{"compound": "α-quartz silicon(IV) oxide", "space_group": "P3221", "system": "silver atom occupying a silicon lattice site, global-minimum configuration found for each charge state", "method": "DD-r2SCAN", "remark": "depends on the cell's size; not checked against measurements", "pressure derivative of the (-1/-2) level position above the valence-band maximum [meV/GPa]": -71, "pressure coefficient of EC − ε(-1/-2) [meV/GPa]": 200}
{"compound": "rhombohedral lanthanum aluminium oxide", "system": "complex formed by an aluminum-site vacancy and an oxygen-site vacancy, global-minimum configuration found for each charge state", "method": "DD-r2SCAN", "remark": "rough, as the host's stress is far from linear; not checked against measurements", "pressure derivative of the (-2/-3) level position above the valence-band maximum [meV/GPa]": 12, "pressure coefficient of EC − ε(-2/-3) [meV/GPa]": -21}